DFT results

HSE06 predicts that an O vacancy (charge +1; the missing O was bonded to 3 In and 1 Zn; nearest metals Zn at 1.7 Å, In at 2.1 Å, In at 2.4 Å, In at 2.7 Å and In at 3.4 Å) in a-InGaZnO (In:Ga:Zn = 3:1:2) (remark: not checked against measurements; a learned potential made the glass; it may ionize in a larger cell) has an energy relative to the mean of the two neighbouring charge states (positive if this form is never stable) of 0.67 eV. HSE06 gives an O vacancy (charge +1; the missing O was bonded to 4 In; nearest metals In at 2.1 Å, In at 2.2 Å, In at 2.6 Å, In at 2.6 Å and In at 3.7 Å) in a-InGaZnO (In:Ga:Zn = 3:1:1) (remark: not checked against measurements; a learned potential made the glass; the structure isn't a minimum in HSE06; it may ionize in a larger cell) an energy relative to the mean of the two neighbouring charge states (positive if this form is never stable) of 0.66 eV. HSE06 gives an O vacancy holding one H (charge 0; as H on metal; the missing O was bonded to 3 Ga; nearest metals Ga at 1.6 Å, Ga at 1.8 Å, Ga at 2.0 Å, Ga at 3.5 Å and Ga at 3.5 Å) in amorphous Ga-Zn oxide (Ga:Zn = 5:1) (remark: not checked against measurements; a learned potential made the glass; the structure isn't a minimum in HSE06) an energy relative to the mean of the two neighbouring charge states (positive if this form is never stable) of 0.80 eV. HSE06 predicts that an O vacancy (charge +1; the missing O was bonded to 4 In; nearest metals In at 2.2 Å, In at 2.3 Å, In at 2.5 Å, In at 2.5 Å and Ga at 3.5 Å) in reduced-density amorphous InGaZnO4 (ρ = 5.53 g cm⁻³) (remark: not checked against measurements; a learned potential made the glass) has an energy relative to the mean of the two neighbouring charge states (positive if this form is never stable) of 0.76 eV.